Formula & Symmetry & Case & Theory & Remark & Total spin-up minus spin-down population of the Hf atoms [electrons] & Total spin-up minus spin-down population of the Mg atoms [electrons] & Total spin-up minus spin-down population of the O atoms [electrons] & Total spin-up minus spin-down population of the Si atoms [electrons] \\
\hline
HfO2 & Pca21 & nearest-neighbor Si(Hf)–Mg(Hf) pair, q = -3, S = 1/2, approximately C1 symmetry & DFT-HSE06 & the electron may be partly the host's own & 0.04 & 0.00 & 0.35 & 0.61 \\